{"formula": "cubic hafnium(III) nitride", "sg": "Fm3̄m", "case": "vacancies created by randomly removing N atoms, 12% of N sites, equivalent to 5.8 per 100 total lattice sites", "xc": "PBEsol", "density of states at the Fermi level [states/(eV atom)]": 0.32}
{"formula": "tetragonal niobium trialuminide", "sg": "I4/mmm", "case": "O atoms randomly occupying interstitial sites, D0₂₂ structure, 6.2 defects per 100 lattice sites", "xc": "LDA on PBEsol geometries", "density of states at the Fermi level [states/(eV atom)]": 0.11}
{"formula": "cubic elemental rhodium", "sg": "Fm3̄m", "case": "O atoms randomly occupying interstitial sites, defect-to-lattice-site ratio 5.8:100", "xc": "r²SCAN on PBEsol geometries", "density of states at the Fermi level [states/(eV atom)]": 1.2}
{"formula": "cubic IrAl", "sg": "Pm3̄m", "case": "vacancies created by randomly removing Al atoms, 24% of Al sites, equivalent to 11.8 per 100 total lattice sites", "xc": "r²SCAN on PBEsol geometries", "density of states at the Fermi level [states/(eV atom)]": 0.43}
{"formula": "cubic scandium trialuminide", "sg": "Pm3̄m", "case": "freestanding nanowire (growth direction [111], diameter 1.68 nm), 92 atoms per unit cell, composition Al₆₉Sc₂₃", "xc": "RPBE on rescaled r²SCAN geometries", "density of states at the Fermi level [states/(eV atom)]": 0.497}
{"formula": "tetragonal tantalum monoarsenide", "sg": "I4₁md", "case": "freestanding nanowire (growth direction [110], diameter 0.95 nm), 20 atoms per unit cell, composition Ta₁₀As₁₀", "xc": "RPBE on rescaled r²SCAN geometries", "remark": "partly reconstructed from the ideal cut", "broadened density of states at the Fermi level (EF in the band gap) [states/(eV atom)]": 0.478}
{"formula": "cubic ruthenium monosilicide", "sg": "Pm3̄m", "case": "free-standing (110) nanofilm (thickness 1.24 nm), 6 monolayers", "xc": "PBEsol + non-self-consistent spin-orbit coupling on rescaled r²SCAN geometries", "density of states at the Fermi level [states/(eV atom)]": 0.265}
{"formula": "cubic ruthenium monoaluminide", "sg": "Pm3̄m", "case": "Cu randomly substituted for Ru, 24% of Ru sites, equivalent to 11.8 per 100 total lattice sites", "xc": "r²SCAN on PBEsol geometries", "density of states at the Fermi level [states/(eV atom)]": 0.35}
{"formula": "cubic Al₂Y", "sg": "Fd3̄m", "case": "disorder due to antisite defects, chemical long-range order 0.01 on a scale from 0 for random to 1 for ordered", "xc": "r²SCAN on PBEsol geometries", "remark": "the lattice partly rebuilt itself on relaxing; a cell changed shape, which a film might not allow", "density of states at the Fermi level [states/(eV atom)]": 0.54, "ΔE per atom with respect to the ideal crystal [eV atom⁻¹]": 0.293}
{"formula": "a-CoAl", "case": "melt-quenched, begun with parallel moments", "xc": "LDA on PBEsol geometries", "remark": "a learned potential made the glass", "N(EF) [states/(eV atom)]": 0.91, "energy above the Pm-3m crystal [eV/atom]": 0.365}
{"formula": "cubic metallic silver", "sg": "Fm3̄m", "case": "freestanding nanowire (growth direction [100], diameter 0.87 nm), 14-atom repeat unit", "xc": "RPBE on rescaled r²SCAN geometries", "density of states at the Fermi level [states/(eV atom)]": 0.516}
{"formula": "hexagonal tantalum disilicide", "sg": "P6₂22", "case": "Ta randomly substituted for Si, 18% of Si sites, equivalent to 12.2 per 100 total lattice sites", "xc": "PBEsol", "density of states at the Fermi level [states/(eV atom)]": 0.41}
{"formula": "tetragonal tantalum monophosphide", "sg": "I4₁md", "case": "freestanding nanowire (growth direction [110], diameter 0.41 nm), 4 atoms per unit cell, composition Ta₂P₂", "xc": "RPBE on rescaled r²SCAN geometries", "density of states at the Fermi level [states/(eV atom)]": 0.466}
{"formula": "Ta2N", "sg": "P-3m1", "case": "randomly placed Mo atoms on Ta sites, 12.1 per 100 lattice sites, or 18% of the Ta sites", "xc": "r²SCAN on PBEsol geometries", "remark": "a cell changed shape, which a film might not allow", "density of states at the Fermi level [states/(eV atom)]": 0.44}
{"formula": "cubic trimolybdenum silicide", "sg": "Pm3̄n", "case": "free-standing (100) nanofilm (thickness 0.43 nm), 3 atomic layers thick, with two Mo/Si-terminated surfaces", "xc": "RPBE on rescaled r²SCAN geometries", "density of states at the Fermi level [states/(eV atom)]": 0.816}
{"formula": "cubic cobalt disilicide", "sg": "Fm3̄m", "case": "free-standing (110) nanofilm (thickness 0.75 nm), 4 monolayers", "xc": "r²SCAN", "density of states at the Fermi level [states/(eV atom)]": 0.539}
{"formula": "tetragonal dimolybdenum nitride", "sg": "I4₁/amd", "case": "free-standing (101) nanofilm (thickness 0.37 nm), 6 atomic planes thick, molybdenum outermost on each side, initially 0.94 Å from the molybdenum–nitrogen plane beneath", "xc": "PBEsol on rescaled r²SCAN geometries", "density of states at the Fermi level [states/(eV atom)]": 1.29}
{"formula": "MoP", "sg": "P-6m2", "case": "free-standing 1.13 nm thick (11-20) film, 7 atomic layers", "xc": "r²SCAN", "remark": "magnetic here, unlike the bulk, perhaps spuriously; functionals differ widely on its moments", "density of states at the Fermi level [states/(eV atom)]": 0.407}
{"formula": "a-Cu₈₀Al₂₀", "case": "quenched from the melt", "xc": "r²SCAN on PBEsol geometries", "remark": "one sample is partly crystalline; a learned potential made the glass", "N(EF) [states/(eV atom)]": 0.30}
{"formula": "cubic Mo₃Al", "sg": "Pm3̄n", "case": "vacancies created by randomly removing Al atoms, 12% of Al sites, equivalent to 3.1 per 100 total lattice sites", "xc": "r²SCAN on PBEsol geometries", "density of states at the Fermi level [states/(eV atom)]": 0.28}
{"formula": "hexagonal elemental ruthenium", "sg": "P6₃/mmc", "case": "free-standing (112̄0) nanofilm (thickness 0.27 nm), 2 monolayers", "xc": "RPBE on rescaled r²SCAN geometries", "remark": "functionals differ widely on its moments", "density of states at the Fermi level [states/(eV atom)]": 1.55}
{"formula": "cubic copper", "sg": "Fm3̄m", "case": "free-standing (100) nanofilm (thickness 0.54 nm), 3 monolayers", "xc": "r²SCAN", "density of states at the Fermi level [states/(eV atom)]": 0.322}
{"formula": "a-Zr₄Al₃", "case": "quenched from the melt", "xc": "LDA on PBEsol geometries", "remark": "a learned potential made the glass", "N(EF) [states/(eV atom)]": 0.84, "energy above the P6/mmm crystal [eV/atom]": 0.219}
{"formula": "hexagonal tungsten monocarbide", "sg": "P6̄m2", "case": "O randomly substituted for C, 12% of C sites, equivalent to 5.9 per 100 total lattice sites", "xc": "LDA on PBEsol geometries", "density of states at the Fermi level [states/(eV atom)]": 0.24}
{"formula": "cubic molybdenum", "sg": "Im3̄m", "case": "freestanding nanowire (growth direction [100], diameter 0.62 nm), 6-atom repeat unit", "xc": "PBEsol on rescaled r²SCAN geometries", "density of states at the Fermi level [states/(eV atom)]": 0.984}
{"formula": "Nb", "sg": "Im-3m", "case": "free-standing 1.32 nm diameter [100] nanowire, 25 atoms per repeat", "xc": "r²SCAN", "remark": "magnetic here, unlike the bulk, perhaps spuriously; functionals differ widely on its moments", "density of states at the Fermi level [states/(eV atom)]": 1.19}
{"formula": "cubic nickel monoaluminide", "sg": "Pm3̄m", "case": "vacancies created by randomly removing Ni atoms, 12% of Ni sites, equivalent to 6.1 per 100 total lattice sites", "xc": "r²SCAN on PBEsol geometries", "density of states at the Fermi level [states/(eV atom)]": 0.38}
{"formula": "cubic nickel disilicide", "sg": "Fm3̄m", "case": "freestanding nanowire (growth direction [110], diameter 1.34 nm), 41 atoms per unit cell, composition Ni₁₄Si₂₇", "xc": "RPBE on rescaled r²SCAN geometries", "density of states at the Fermi level [states/(eV atom)]": 0.191}
{"formula": "monoclinic AuAl", "sg": "P2₁/m", "case": "Al randomly substituted for Au, 12% of Au sites, equivalent to 6.0 per 100 total lattice sites", "xc": "LDA on PBEsol geometries", "remark": "the perfect host distorts too; a cell changed shape, which a film might not allow", "density of states at the Fermi level [states/(eV atom)]": 0.24}
{"formula": "tetragonal moly disilicide", "sg": "I4/mmm", "case": "N atoms randomly occupying interstitial sites, defect-to-lattice-site ratio 3.2:100", "xc": "PBEsol", "density of states at the Fermi level [states/(eV atom)]": 0.11}
{"formula": "tetragonal niobium monoarsenide", "sg": "I4₁md", "case": "free-standing (001) nanofilm (thickness 1.77 nm), 12 atomic planes, top and bottom surfaces differ, upper one terminated by Nb", "xc": "RPBE on rescaled r²SCAN geometries", "density of states at the Fermi level [states/(eV atom)]": 0.389}
{"formula": "RhSi", "sg": "P213", "case": "free-standing 0.64 nm diameter [111] nanowire, 20 atoms per repeat, as Rh10Si10", "xc": "RPBE on rescaled r²SCAN geometries", "broadened density of states at the Fermi level (EF in the band gap) [states/(eV atom)]": 0.187}